Calculated properties

- Cd2TeSe [P-4m2]: DFT (r2SCAN) calculated direct gap Eg,dir 0.925 eV